formula, theory, cell parameter a [Å], measured
NaCl-type LiBr, HSE06, 5.481, a = 5.49 Å (298 K)